Relaxed structures from a DFT study of Ti on Zn's site in Zn4SeS3 (P-43m)

They can include metastable forms and reference structures, such as a clean host or a free molecule. Learned potentials proposed many of the starting structures, and made any amorphous part.

A periodic cell (S18Se6TiZn23, charge +2), relaxed in r2SCAN:
48
Lattice="-5.4591 -5.4591 5.4591 -5.4591 5.4591 5.4591 -5.4591 0 -10.9182" pbc="T T T"
Zn -6.919 1.336 -6.81
S -8.204 -2.747 -5.45
Se -10.915 0.01 -5.46
Se -5.454 -0.001 -5.455
S -8.194 2.728 -5.459
Se -10.884 -5.427 -5.429
Zn -9.515 1.387 -4.056
Ti -9.489 -4.049 -4.045
Zn -6.81 -1.36 -3.988
S -10.894 -2.757 -2.753
S -8.182 0.011 -2.726
S -2.721 -0.003 -2.715
S -10.917 2.731 -2.737
S -5.46 2.731 -2.723
Zn -12.268 1.336 -1.462
Zn -6.803 -3.995 -1.354
Zn -9.443 -1.368 -1.358
Zn -4.058 -1.384 -1.386
Zn -6.847 1.407 -1.388
Zn -9.56 3.997 -1.341
S -8.19 -2.743 0.016
Se -10.904 -0.001 -0.005
Se -5.465 -0.001 0.003
S -8.17 2.736 0.001
Zn -9.515 -4.061 1.428
Zn -12.258 -1.455 1.353
Zn -6.863 -1.385 1.401
Zn -1.451 -1.439 1.447
Zn -9.486 1.403 1.402
Zn -4.098 1.407 1.401
Zn -6.858 4.077 1.404
S -5.458 -2.745 2.712
S -13.662 0.004 2.712
S -8.183 0.003 2.73
S -2.743 -0.001 2.724
S -10.894 2.728 2.725
S -5.47 2.747 2.742
Zn -6.913 -3.995 4.01
Zn -9.514 -1.389 4.043
Zn -4.13 -1.368 4.007
Zn -6.867 1.403 4.052
Se -10.92 -0.011 5.445
S -8.209 -2.74 5.463
S -8.174 2.743 5.452
Zn -6.912 -1.361 6.784
Zn -9.522 1.407 6.821
S -8.197 0 8.172
Zn -9.472 -1.442 9.468

A periodic cell (S18Se6TiZn23, atomic moments summing to 1.6 μB), relaxed in r2SCAN with forces of up to 0.22 eV/Å left:
48
Lattice="-5.4591 -5.4591 5.4591 -5.4591 5.4591 5.4591 -5.4591 0 -10.9182" pbc="T T T"
Zn -6.886 1.397 -6.843
S -8.12 -2.651 -5.542
Se -5.441 0.014 -5.475
S -8.192 2.729 -5.45
Zn -6.832 -1.368 -4.073
Zn -9.511 1.39 -4.064
Ti -9.491 -4.036 -4.039
S -10.992 -2.652 -2.662
S -5.461 -2.723 -2.732
S -8.187 -0.005 -2.73
S -2.73 -0.012 -2.735
S -10.897 2.731 -2.747
S -5.443 2.707 -2.728
Zn -6.827 -4.058 -1.374
Zn -9.528 -1.366 -1.368
Zn -4.062 -1.402 -1.399
Zn -12.293 1.409 -1.437
Zn -6.86 1.395 -1.401
Zn -9.512 4.025 -1.372
S -8.185 -2.727 -0.003
Se -10.932 0.023 0.014
Se -5.459 -0.002 -0.003
S -8.18 2.709 0.016
Zn -9.504 -4.066 1.395
Zn -12.289 -1.43 1.401
Zn -6.859 -1.399 1.397
Zn -9.519 1.401 1.413
Zn -4.06 1.402 1.388
Zn -6.855 4.052 1.399
S -5.465 -2.723 2.73
S -8.19 -0.006 2.732
S -2.721 0.011 2.705
S -5.462 2.714 2.72
S -13.572 -0.076 2.804
Zn -6.875 -4.058 4.046
Zn -4.06 -1.362 4.024
Zn -4.063 4.034 4.046
Zn -9.52 -1.405 4.057
Zn -6.862 1.397 4.059
Se -5.509 5.405 5.409
S -8.191 -2.727 5.455
Se -10.903 -0.009 5.474
Se -5.463 -0.001 5.457
S -8.2 2.717 5.453
Zn -6.894 -1.369 6.859
Zn -9.524 1.407 6.867
Zn -6.873 4.033 6.855
S -8.206 0.012 8.199

A periodic cell (S18Se6TiZn23, charge -2, atomic moments summing to 1.6 μB), relaxed in r2SCAN with forces of up to 0.20 eV/Å left:
48
Lattice="-5.4591 -5.4591 5.4591 -5.4591 5.4591 5.4591 -5.4591 0 -10.9182" pbc="T T T"
Zn -6.827 -1.361 -9.501
Zn -6.871 1.315 -6.761
S -8.094 -2.69 -5.688
S -8.205 2.748 -5.485
Se -10.874 -5.404 -5.417
Se -10.895 -0.007 -5.446
Se -5.545 -0.104 -5.349
Zn -4.1 1.325 -4.06
Zn -9.507 1.467 -4.057
Ti -9.31 -3.862 -3.863
Zn -7.253 -1.81 -3.685
S -11.154 -2.694 -2.663
S -2.691 0.012 -2.689
S -8.167 0.187 -2.712
S -10.922 2.743 -2.733
Zn -7.279 -3.688 -1.825
Zn -9.128 -1.837 -1.846
Zn -3.998 -1.387 -1.366
Zn -12.226 1.308 -1.427
Zn -6.835 1.49 -1.376
Zn -9.563 4.03 -1.293
Se -10.81 -0.096 -0.095
Se -5.462 0.003 0.006
S -8.156 2.734 0.07
S -8.199 -2.744 0.171
Zn -12.219 -1.424 1.332
Zn -6.873 -1.382 1.437
Zn -9.532 1.336 1.356
Zn -4.069 1.421 1.391
Zn -6.809 4.139 1.372
S -10.861 -2.725 2.746
S -5.46 -2.718 2.724
S -2.744 0.025 2.704
S -5.455 2.757 2.732
S -13.583 -0.242 2.791
S -8.159 0.025 2.768
S -10.731 2.722 2.752
Zn -4.059 -1.379 3.999
Zn -6.838 -4.042 4.081
Zn -9.568 -1.316 4.092
Zn -6.836 1.419 4.081
S -8.225 -2.709 5.43
Se -11.005 0.11 5.376
S -8.147 2.742 5.502
Zn -6.93 -1.377 6.837
Zn -9.575 1.382 6.809
S -8.225 0.022 8.154
Zn -9.524 -1.36 9.522

A periodic cell (S18Se6TiZn23, charge -4), relaxed in r2SCAN with forces of up to 0.13 eV/Å left:
48
Lattice="-5.4591 -5.4591 5.4591 -5.4591 5.4591 5.4591 -5.4591 0 -10.9182" pbc="T T T"
Zn -6.758 -1.331 -9.466
Zn -6.888 1.28 -6.766
S -8.103 -2.738 -5.758
S -8.223 2.719 -5.492
Se -10.865 -0.037 -5.408
Se -10.803 -5.33 -5.341
Se -5.537 -0.104 -5.335
Zn -9.455 1.442 -3.998
Ti -9.194 -3.693 -3.735
Zn -7.352 -1.849 -3.665
S -11.285 -2.755 -2.71
S -2.645 0.041 -2.665
S -10.924 2.698 -2.725
S -8.086 0.271 -2.635
Zn -7.385 -3.66 -1.898
Zn -9.205 -1.854 -1.897
Zn -12.251 1.264 -1.435
Zn -6.792 1.586 -1.35
Zn -3.931 -1.371 -1.344
Zn -14.981 -1.324 -1.343
Zn -9.57 4.035 -1.314
Se -10.79 -0.103 -0.097
Se -5.436 0.033 0.021
S -8.149 2.771 0.109
S -8.154 -2.686 0.222
Zn -12.244 -1.425 1.318
Zn -9.512 -4.106 1.368
Zn -9.554 1.382 1.393
Zn -4.047 1.443 1.402
Zn -6.79 4.152 1.398
Zn -6.858 -1.356 1.477
S -10.826 -2.698 2.716
S -5.459 -2.723 2.726
S -13.627 -0.314 2.741
S -2.773 -0.006 2.695
S -8.13 0.072 2.795
S -10.663 2.773 2.817
S -5.433 2.775 2.769
Zn -4.055 -1.428 4.007
Zn -6.792 -4.047 4.119
Zn -9.575 -1.28 4.053
Zn -6.794 1.418 4.139
S -8.26 -2.707 5.372
Se -11.009 0.122 5.369
S -8.088 2.771 5.55
Zn -6.973 -1.415 6.815
Zn -9.575 1.407 6.798
S -8.259 0.004 8.12

A periodic cell (S18Se6TiZn23, charge -4, atomic moments summing to 1.5 μB), relaxed in r2SCAN with forces of up to 0.17 eV/Å left:
48
Lattice="-5.4591 -5.4591 5.4591 -5.4591 5.4591 5.4591 -5.4591 0 -10.9182" pbc="T T T"
Zn -6.785 -1.32 -9.504
Zn -9.474 -1.444 -6.899
Zn -6.844 1.326 -6.794
S -7.975 -2.782 -5.894
S -8.207 2.736 -5.524
Se -10.808 -5.351 -5.384
Se -10.861 -0.033 -5.441
Se -5.533 -0.09 -5.342
Zn -9.449 1.466 -4.054
Zn -4.086 1.332 -4.022
Ti -9.146 -3.674 -3.916
Zn -7.354 -1.701 -3.769
S -10.89 2.731 -2.785
S -11.172 -2.749 -2.73
S -2.714 -0.018 -2.633
S -8.148 0.305 -2.601
Zn -7.431 -3.658 -1.855
Zn -9.151 -1.854 -1.927
Zn -12.18 1.191 -1.555
Zn -14.997 -1.334 -1.379
Zn -4.045 -1.431 -1.34
Zn -6.844 1.589 -1.29
Zn -9.552 4.058 -1.337
Se -10.772 -0.139 -0.11
Se -5.49 0.005 0.041
S -8.186 2.791 0.15
S -8.188 -2.727 0.262
Zn -12.241 -1.43 1.324
Zn -9.581 1.359 1.384
Zn -4.068 1.417 1.399
Zn -6.809 4.145 1.438
Zn -6.891 -1.39 1.515
S -13.616 -0.271 2.714
S -2.756 0.02 2.699
S -10.865 -2.714 2.768
S -5.457 -2.735 2.75
S -8.184 0.046 2.806
S -10.794 2.727 2.775
S -5.457 2.74 2.761
Zn -6.808 -4.096 4.1
Zn -9.583 -1.318 4.107
Zn -6.841 1.402 4.131
S -8.243 -2.749 5.388
Se -11.032 0.093 5.396
S -8.149 2.752 5.542
Zn -6.925 -1.447 6.801
Zn -9.589 1.378 6.819
S -8.244 -0.049 8.076

A periodic cell (S18Se6TiZn23, charge -4, atomic moments summing to 2.6 μB), relaxed in r2SCAN with forces of up to 0.12 eV/Å left:
48
Lattice="-5.4591 -5.4591 5.4591 -5.4591 5.4591 5.4591 -5.4591 0 -10.9182" pbc="T T T"
Zn -6.795 -1.327 -9.522
Zn -6.882 1.318 -6.769
S -8.09 -2.727 -5.739
S -8.231 2.752 -5.485
Se -10.838 -5.344 -5.367
Se -10.891 -0.026 -5.43
Se -5.543 -0.11 -5.346
Zn -4.077 1.325 -4.069
Zn -9.504 1.476 -4.047
Ti -9.27 -3.765 -3.821
Zn -7.3 -1.826 -3.724
S -10.929 2.739 -2.75
S -11.212 -2.725 -2.67
S -2.676 -0.003 -2.693
S -8.144 0.227 -2.698
Zn -7.354 -3.665 -1.907
Zn -9.175 -1.835 -1.888
Zn -3.983 -1.403 -1.37
Zn -15.017 -1.32 -1.354
Zn -12.227 1.299 -1.423
Zn -6.826 1.528 -1.377
Zn -9.56 4.045 -1.331
Se -10.793 -0.118 -0.096
Se -5.454 0.005 0.001
S -8.156 2.734 0.09
S -8.178 -2.739 0.177
Zn -12.254 -1.414 1.339
Zn -6.87 -1.387 1.446
Zn -9.538 1.336 1.361
Zn -4.052 1.428 1.392
Zn -6.795 4.115 1.38
S -10.829 -2.724 2.741
S -5.465 -2.719 2.724
S -2.757 0.02 2.692
S -5.45 2.744 2.739
S -13.604 -0.267 2.766
S -8.151 0.029 2.774
S -10.717 2.719 2.763
Zn -4.042 -1.42 4.019
Zn -6.805 -4.071 4.106
Zn -9.557 -1.319 4.09
Zn -6.823 1.41 4.111
S -8.224 -2.716 5.412
Se -11.002 0.092 5.377
S -8.149 2.737 5.518
Zn -9.581 1.375 6.822
Zn -6.94 -1.407 6.863
S -8.247 0.027 8.158

A periodic cell (S18Se6TiZn23, charge -3, atomic moments summing to 2.1 μB), relaxed in r2SCAN with forces of up to 0.16 eV/Å left:
48
Lattice="-5.4591 -5.4591 5.4591 -5.4591 5.4591 5.4591 -5.4591 0 -10.9182" pbc="T T T"
Zn -6.79 -1.335 -9.517
Zn -6.881 1.306 -6.762
S -8.072 -2.709 -5.74
S -8.217 2.744 -5.483
Se -10.838 -5.363 -5.389
Se -10.894 -0.017 -5.446
Se -5.542 -0.108 -5.346
Zn -4.096 1.325 -4.062
Zn -9.506 1.48 -4.051
Ti -9.295 -3.748 -3.832
Zn -7.284 -1.817 -3.706
S -2.689 -0.004 -2.69
S -8.152 0.217 -2.709
S -10.918 2.742 -2.743
S -11.209 -2.688 -2.634
Zn -7.332 -3.672 -1.877
Zn -9.157 -1.817 -1.853
Zn -3.992 -1.404 -1.363
Zn -14.994 -1.337 -1.368
Zn -12.223 1.291 -1.437
Zn -6.831 1.505 -1.37
Zn -9.546 4.054 -1.319
Se -10.8 -0.108 -0.09
Se -5.463 -0.007 0.007
S -8.152 2.738 0.08
S -8.191 -2.749 0.176
Zn -12.247 -1.41 1.347
Zn -6.874 -1.398 1.446
Zn -9.534 1.34 1.356
Zn -4.065 1.417 1.391
Zn -6.797 4.123 1.383
S -10.852 -2.729 2.745
S -5.46 -2.728 2.727
S -2.746 0.018 2.691
S -5.447 2.746 2.741
S -13.603 -0.241 2.763
S -8.16 0.015 2.772
S -10.726 2.72 2.756
Zn -4.042 -1.397 3.996
Zn -6.819 -4.079 4.093
Zn -9.568 -1.33 4.096
Zn -6.834 1.409 4.084
S -8.221 -2.723 5.423
Se -11.006 0.093 5.378
S -8.136 2.736 5.512
Zn -6.941 -1.388 6.848
Zn -9.576 1.374 6.808
S -8.237 0.018 8.149

A periodic cell (S18Se6TiZn23, charge -1, atomic moments summing to 2.1 μB), relaxed in r2SCAN with forces of up to 0.18 eV/Å left:
48
Lattice="-5.4591 -5.4591 5.4591 -5.4591 5.4591 5.4591 -5.4591 0 -10.9182" pbc="T T T"
Zn -6.905 1.367 -6.817
S -8.084 -2.655 -5.611
S -8.217 2.721 -5.457
Se -10.886 -5.417 -5.424
Se -5.47 -0.019 -5.431
Zn -9.522 1.403 -4.055
Zn -12.299 4.074 -4.076
Zn -6.916 -1.476 -3.998
Ti -9.327 -3.894 -3.853
S -8.178 0.043 -2.732
S -2.699 -0.007 -2.716
S -10.921 2.721 -2.748
S -5.42 2.699 -2.724
S -11.101 -2.649 -2.644
Zn -7.009 -3.944 -1.554
Zn -9.44 -1.51 -1.502
Zn -4.03 -1.398 -1.396
Zn -12.284 1.356 -1.444
Zn -6.859 1.419 -1.404
Zn -9.54 3.996 -1.351
Se -10.873 -0.034 -0.037
Se -5.462 -0.008 -0.003
S -8.175 2.7 0.036
S -8.189 -2.726 0.065
Zn -9.501 -4.093 1.407
Zn -12.258 -1.463 1.363
Zn -6.87 -1.387 1.421
Zn -9.516 1.363 1.4
Zn -4.074 1.412 1.389
Zn -6.838 4.085 1.37
S -5.473 -2.719 2.727
S -2.738 0.013 2.692
S -10.847 2.734 2.728
S -5.461 2.748 2.724
S -13.554 -0.213 2.811
S -8.179 0.005 2.759
Zn -4.051 -1.383 4.01
Zn -6.849 -4.064 4.078
Zn -9.55 -1.372 4.073
Zn -6.847 1.412 4.064
S -8.22 -2.725 5.439
Se -10.967 0.062 5.406
Se -5.459 -0.015 5.451
S -8.177 2.732 5.466
Zn -6.928 -1.375 6.842
Zn -9.56 1.408 6.834
S -8.238 0.017 8.165
Zn -9.536 -1.38 9.535

A periodic cell (S18Se6TiZn23, charge +1, atomic moments summing to 0.9 μB), relaxed in r2SCAN with forces of up to 0.14 eV/Å left:
48
Lattice="-5.4591 -5.4591 5.4591 -5.4591 5.4591 5.4591 -5.4591 0 -10.9182" pbc="T T T"
Zn -6.892 1.375 -6.837
S -8.169 -2.674 -5.481
Se -5.442 0.012 -5.47
S -8.195 2.725 -5.467
Se -10.916 5.431 -5.451
Zn -9.513 1.389 -4.061
Ti -9.48 -4.05 -4.028
Zn -6.812 -1.356 -4.028
S -10.939 -2.676 -2.722
S -8.182 0.006 -2.727
S -2.723 -0.006 -2.719
S -10.918 2.726 -2.74
S -5.444 2.717 -2.728
Zn -6.82 -4.041 -1.369
Zn -9.484 -1.36 -1.361
Zn -4.063 -1.393 -1.389
Zn -12.292 1.376 -1.437
Zn -6.85 1.405 -1.396
Zn -9.541 4.002 -1.359
S -8.184 -2.734 -0.004
Se -10.922 0.011 0.007
Se -5.465 -0.001 0
S -8.179 2.721 0.009
Zn -9.502 -4.061 1.405
Zn -12.267 -1.461 1.364
Zn -6.859 -1.394 1.398
Zn -1.431 -1.426 1.416
Zn -9.509 1.4 1.408
Zn -4.077 1.407 1.389
Zn -6.857 4.062 1.404
S -5.464 -2.734 2.728
S -13.617 -0.071 2.744
S -8.184 -0.001 2.727
S -2.731 0.01 2.715
S -10.914 2.728 2.731
S -5.463 2.728 2.73
Zn -6.879 -4.036 4.043
Zn -9.51 -1.397 4.048
Zn -4.101 -1.36 4.014
Zn -4.047 4.033 4.031
Zn -6.867 1.405 4.056
S -8.192 -2.734 5.456
Se -10.914 -0.018 5.454
Se -5.464 0.006 5.457
S -8.192 2.729 5.458
Zn -6.912 -1.355 6.823
Zn -9.533 1.405 6.845
S -8.21 0.013 8.191

A periodic cell (S36Se12TiZn47, charge +2), relaxed in r2SCAN:
96
Lattice="5.4591 10.9182 5.4591 5.4591 5.4591 -10.9182 -5.4591 10.9182 -5.4591" pbc="T T T"
Zn 1.337 14.904 -12.25
Se 0.011 10.913 -10.91
S 2.743 13.646 -10.914
Se 0.009 16.38 -10.901
S 2.736 19.099 -10.9
Zn 4.006 9.566 -9.573
Zn 1.409 12.309 -9.511
Zn -1.414 14.961 -9.528
Zn 4.062 14.989 -9.504
Zn 1.407 17.775 -9.49
Zn 4.079 20.436 -9.496
S 5.484 8.163 -8.199
S 2.741 10.911 -8.177
S 0.006 13.657 -8.189
S 5.464 13.651 -8.191
S 2.73 16.374 -8.181
S 5.461 19.091 -8.183
S 2.732 21.825 -8.192
S 5.461 24.548 -8.193
Zn 1.393 9.503 -6.876
Zn -1.326 12.252 -6.931
Zn 4.078 12.326 -6.858
Zn 6.849 14.979 -6.861
Zn 1.39 20.428 -6.871
Zn 6.845 20.431 -6.872
Zn 4.053 23.202 -6.851
Zn 3.992 6.792 -6.79
Zn 6.934 9.568 -6.799
Zn 1.414 14.979 -6.848
Zn 4.054 17.773 -6.85
Se 0.011 5.453 -5.453
S 2.73 8.194 -5.458
Se 0.021 10.922 -5.453
Se 5.465 10.913 -5.465
S 2.733 13.637 -5.467
S 8.199 13.657 -5.463
Se -0.001 16.372 -5.456
Se 5.452 16.366 -5.466
S 2.716 19.102 -5.464
S 8.179 19.096 -5.453
S 2.733 24.562 -5.472
Se -5.422 10.946 -5.425
S -2.736 13.622 -5.439
Zn 1.408 6.848 -4.053
Zn -1.328 9.445 -4.125
Zn 4.073 9.516 -4.055
Zn 1.433 12.316 -4.054
Zn 6.872 12.313 -4.051
Zn 4.052 14.968 -4.073
Zn 6.821 17.767 -4.065
Zn 4.057 20.417 -4.082
Ti -4.036 12.335 -4.04
Zn 9.465 14.926 -4.002
Zn -1.336 15.028 -3.987
Zn 1.411 17.773 -4.049
S -2.749 10.929 -2.751
S 2.745 5.452 -2.721
S 0.008 8.186 -2.719
S 5.454 8.178 -2.731
S 2.741 10.91 -2.736
S 0.023 13.641 -2.727
S 5.458 13.642 -2.747
S -2.72 16.393 -2.723
S 2.731 16.365 -2.73
S 8.176 16.38 -2.736
S 0.001 19.117 -2.721
S 5.45 19.103 -2.73
S 2.727 21.839 -2.747
Zn 1.348 4.107 -1.455
Zn 1.463 20.386 -1.454
Zn -1.409 6.851 -1.412
Zn 4.066 6.866 -1.385
Zn 1.418 9.529 -1.4
Zn 4.071 12.311 -1.414
Zn 1.427 14.976 -1.383
Zn 6.84 14.958 -1.407
Zn 4.071 17.744 -1.412
Zn -1.376 17.784 -1.379
Zn -1.335 12.379 -1.34
Se 0.012 5.469 0.01
S 2.731 8.191 0.001
Se 0.005 10.907 0.002
Se 5.455 10.906 -0.011
S 2.741 13.63 -0.003
Se 0.004 16.364 0
S 2.73 19.089 -0.002
Zn 1.411 6.879 1.408
Zn 4.061 9.519 1.388
Zn 1.409 12.32 1.405
Zn 6.856 12.307 1.358
Zn 4.05 14.972 1.383
Zn 1.402 17.747 1.398
S 2.741 10.911 2.738
S 5.469 13.637 2.716
S 2.734 16.367 2.731
Zn 4.008 12.377 4.004

A periodic cell (S36Se12TiZn47, atomic moments summing to 1.6 μB), relaxed in r2SCAN:
96
Lattice="5.4591 10.9182 5.4591 5.4591 5.4591 -10.9182 -5.4591 10.9182 -5.4591" pbc="T T T"
S 0 13.65 -13.649
Zn 1.406 14.95 -12.297
S 2.726 8.194 -10.922
Se 0.01 10.928 -10.912
S 2.744 13.639 -10.906
Se 0.009 16.383 -10.922
S 2.732 19.111 -10.922
Zn 4.031 9.538 -9.512
Zn 1.413 12.322 -9.51
Zn -1.398 14.982 -9.532
Zn 4.064 14.985 -9.516
Zn 1.409 17.781 -9.515
Zn 4.057 20.444 -9.524
S 2.73 5.457 -8.185
S -2.722 10.919 -8.187
S 2.721 10.932 -8.173
S 5.458 13.647 -8.192
S 0.016 13.662 -8.207
S 2.74 16.387 -8.186
S 5.462 19.116 -8.194
S 2.736 21.843 -8.183
S 5.392 8.249 -8.124
Zn 1.387 9.523 -6.86
Zn -1.367 12.324 -6.887
Zn 4.06 12.33 -6.851
Zn 1.405 14.989 -6.864
Zn 6.85 14.978 -6.862
Zn 4.071 17.786 -6.857
Zn 1.397 20.444 -6.863
Zn 6.854 20.444 -6.864
Zn 4.066 23.24 -6.853
Zn 4.029 6.859 -6.833
Zn 6.853 9.545 -6.833
S 2.726 2.734 -5.462
Se 0.006 5.468 -5.452
S -2.729 8.191 -5.463
Se -0.001 10.924 -5.453
S 8.178 13.642 -5.465
S -2.663 13.709 -5.526
S 2.724 13.656 -5.457
Se 0.023 16.4 -5.465
Se 5.465 16.384 -5.455
S 2.733 19.116 -5.465
S 2.71 8.2 -5.449
Se 5.454 10.938 -5.438
Zn -1.377 9.491 -4.058
Zn 4.052 9.524 -4.061
Zn 1.404 12.321 -4.051
Zn -1.371 15.006 -4.067
Zn 4.057 14.985 -4.064
Zn 9.5 14.963 -4.067
Zn 1.418 17.785 -4.056
Zn 6.868 17.78 -4.052
Zn 4.06 20.442 -4.069
Zn 1.408 6.862 -4.049
Zn 6.864 12.324 -4.044
Ti -4.04 12.354 -4.04
S -0.002 2.736 -2.735
S -2.719 5.465 -2.723
S 2.748 5.474 -2.742
S 0.013 8.179 -2.718
S 5.462 8.199 -2.737
S -2.673 10.859 -2.676
S 2.734 10.925 -2.723
S -0.003 13.651 -2.729
S 5.454 13.654 -2.729
S -2.724 16.372 -2.725
S 2.735 16.383 -2.726
S -0.005 19.101 -2.743
S 5.457 19.111 -2.734
Zn 1.41 4.081 -1.431
Zn -1.382 6.851 -1.384
Zn 4.069 6.871 -1.403
Zn 1.403 9.525 -1.398
Zn -1.374 12.313 -1.376
Zn 4.061 12.324 -1.392
Zn 1.395 14.984 -1.405
Zn 6.849 14.981 -1.401
Zn -1.396 17.776 -1.399
Zn 4.066 17.78 -1.397
Zn 1.394 20.424 -1.421
Se 0.013 5.447 0.011
S 2.727 8.187 -0.004
Se 0.019 10.919 0.017
Se 5.464 10.925 0.004
S 2.724 13.655 -0.001
Se 0.006 16.384 0.004
Zn 1.41 6.856 1.409
Zn 4.057 9.519 1.388
Zn 1.411 12.324 1.41
Zn 6.868 12.321 1.409
Zn 4.055 14.983 1.391
Zn 1.41 17.78 1.408
S 2.725 10.91 2.723
Zn 4.039 12.322 4.036
Se 5.421 10.887 5.419

A periodic cell (S36Se12TiZn47, charge +1, atomic moments summing to 0.9 μB), relaxed in r2SCAN:
96
Lattice="5.4591 10.9182 5.4591 5.4591 5.4591 -10.9182 -5.4591 10.9182 -5.4591" pbc="T T T"
Ti 1.411 17.817 -14.942
Zn 1.368 14.931 -12.287
Zn 4.082 23.24 -12.293
Se 5.447 5.462 -10.901
Se 0.009 10.913 -10.913
S 2.741 13.643 -10.918
Se 0.006 16.376 -10.911
S 2.732 19.104 -10.917
Zn 4.004 9.566 -9.559
Zn 1.404 12.319 -9.515
Zn -1.411 14.967 -9.532
Zn 4.062 14.986 -9.517
Zn 1.408 17.777 -9.503
Zn 4.063 20.442 -9.514
S 5.398 8.213 -8.169
S 2.723 10.927 -8.179
S 5.461 13.648 -8.192
S 0.008 13.662 -8.198
S 2.736 16.38 -8.185
S 8.193 16.369 -8.182
S 5.456 19.103 -8.19
S 2.728 21.832 -8.189
S 5.455 24.55 -8.185
Zn 1.385 9.509 -6.875
Zn -1.359 12.287 -6.911
Zn 4.067 12.328 -6.856
Zn 1.408 14.986 -6.857
Zn 6.848 14.976 -6.859
Zn 9.493 17.792 -6.882
Zn 1.393 20.43 -6.866
Zn 6.847 20.433 -6.87
Zn 4.002 6.819 -6.813
Zn 6.886 9.553 -6.824
Zn 4.065 17.777 -6.85
Zn 4.056 23.21 -6.848
S 2.713 8.193 -5.456
Se 0.012 10.918 -5.459
Se 5.456 10.924 -5.454
S 2.729 13.647 -5.463
S 8.19 13.65 -5.458
S -2.687 13.662 -5.476
Se 0.016 16.391 -5.457
Se 5.455 16.373 -5.455
S 2.725 19.106 -5.461
S 8.178 19.103 -5.463
S 2.727 24.557 -5.466
Se 0.004 5.45 -5.45
Zn 1.404 6.848 -4.051
Zn -1.361 9.469 -4.096
Zn 4.056 9.516 -4.063
Zn 1.418 12.316 -4.053
Zn 4.053 14.97 -4.066
Zn 6.851 17.771 -4.057
Zn 4.057 20.427 -4.076
Zn 6.867 12.319 -4.049
Zn 9.491 14.945 -4.03
Zn -1.351 15.01 -4.035
Zn 1.412 17.785 -4.045
S 2.741 5.456 -2.725
S 0.011 8.181 -2.723
S 5.456 8.187 -2.734
S -2.698 10.895 -2.724
S 2.738 10.916 -2.728
S 5.456 13.642 -2.733
S 0.022 13.652 -2.721
S -2.716 16.383 -2.72
S 2.736 16.377 -2.73
S 8.175 16.367 -2.727
S 0 19.119 -2.72
S 5.451 19.1 -2.736
S 2.728 21.83 -2.735
Zn 1.371 4.08 -1.441
Zn -1.4 6.851 -1.41
Zn 4.067 6.865 -1.391
Zn 1.408 9.525 -1.4
Zn -1.355 12.341 -1.367
Zn 4.067 12.313 -1.396
Zn 1.419 14.989 -1.388
Zn 6.842 14.962 -1.399
Zn 4.072 17.755 -1.404
Zn 1.427 20.414 -1.42
Se 0.008 5.465 0
S 2.729 8.189 0.001
Se 0.018 10.919 0.012
Se 5.464 10.914 -0.002
S 2.734 13.641 0.002
Se 0.013 16.374 0.013
S 2.731 19.094 -0.007
Zn 1.41 6.863 1.409
Zn 4.058 9.52 1.39
Zn 1.413 12.322 1.414
Zn 6.863 12.311 1.393
Zn 4.051 14.973 1.39
Zn 1.411 17.771 1.41
S 5.458 13.638 2.723
S 2.732 16.37 2.732

A periodic cell (S18Se6TiZn23, charge +2), relaxed in HSE06:
48
Lattice="-5.4591 -5.4591 5.4591 -5.4591 5.4591 5.4591 -5.4591 0 -10.9182" pbc="T T T"
Zn -6.915 1.332 -6.809
Se -10.914 0.01 -5.458
Se -5.458 -0.002 -5.452
S -8.19 2.73 -5.465
Se -10.881 -5.423 -5.424
S -8.213 -2.76 -5.434
Zn -9.516 1.392 -4.059
Ti -9.496 -4.049 -4.048
Zn -6.806 -1.357 -3.981
S -10.884 -2.766 -2.762
S -8.186 0.013 -2.727
S -2.719 -0.002 -2.713
S -10.92 2.732 -2.734
S -5.461 2.731 -2.723
Zn -12.267 1.33 -1.461
Zn -9.439 -1.362 -1.351
Zn -4.057 -1.384 -1.385
Zn -6.845 1.406 -1.385
Zn -6.796 -3.991 -1.347
Zn -9.565 4 -1.34
S -8.191 -2.742 0.017
Se -10.905 -0.002 -0.006
Se -5.465 -0.003 0.002
S -8.175 2.739 -0.002
Zn -12.253 -1.457 1.347
Zn -9.515 -4.064 1.429
Zn -6.86 -1.386 1.401
Zn -1.453 -1.44 1.449
Zn -9.485 1.399 1.401
Zn -4.1 1.405 1.399
Zn -6.858 4.077 1.403
S -5.456 -2.748 2.712
S -13.674 0.024 2.698
S -8.18 0.001 2.731
S -2.744 -0.003 2.728
S -10.893 2.725 2.725
S -5.468 2.748 2.743
Zn -6.912 -3.993 4.011
Zn -9.516 -1.387 4.044
Zn -4.138 -1.364 4.005
Zn -6.864 1.403 4.052
Se -10.923 -0.011 5.444
S -8.209 -2.741 5.462
S -8.172 2.743 5.453
Zn -6.912 -1.36 6.778
Zn -9.524 1.403 6.816
S -8.194 -0.002 8.169
Zn -9.47 -1.441 9.465

A periodic cell (S18Se6TiZn23, charge +1, net moment 1 μB), relaxed in HSE06:
48
Lattice="-5.4591 -5.4591 5.4591 -5.4591 5.4591 5.4591 -5.4591 0 -10.9182" pbc="T T T"
Zn -6.885 1.373 -6.841
S -8.18 -2.687 -5.473
Se -5.444 0.01 -5.467
S -8.19 2.724 -5.467
Se -10.909 5.443 -5.446
Zn -9.519 1.393 -4.061
Ti -9.477 -4.045 -4.027
Zn -6.821 -1.358 -4.031
S -10.927 -2.692 -2.73
S -8.183 0.012 -2.728
S -2.717 -0.005 -2.717
S -10.923 2.726 -2.733
S -5.446 2.716 -2.726
Zn -6.824 -4.031 -1.374
Zn -9.485 -1.364 -1.369
Zn -4.059 -1.393 -1.392
Zn -12.298 1.373 -1.431
Zn -6.848 1.401 -1.391
Zn -9.542 4.006 -1.358
S -8.188 -2.734 -0.001
Se -10.919 0.008 0.004
Se -5.46 -0.004 0.001
S -8.179 2.722 0.009
Zn -9.5 -4.065 1.412
Zn -12.267 -1.455 1.369
Zn -6.86 -1.393 1.398
Zn -1.433 -1.425 1.417
Zn -9.507 1.398 1.408
Zn -4.077 1.404 1.393
Zn -6.857 4.064 1.404
S -5.463 -2.737 2.722
S -13.629 -0.056 2.738
S -8.187 -0.002 2.729
S -2.732 0.006 2.72
S -10.912 2.732 2.725
S -5.463 2.731 2.731
Zn -6.877 -4.034 4.046
Zn -9.514 -1.396 4.05
Zn -4.101 -1.365 4.018
Zn -4.045 4.036 4.031
Zn -6.865 1.402 4.053
S -8.196 -2.733 5.459
Se -10.921 -0.012 5.451
Se -5.463 0.01 5.455
S -8.19 2.728 5.454
Zn -6.9 -1.363 6.821
Zn -9.531 1.403 6.839
S -8.203 0.008 8.185
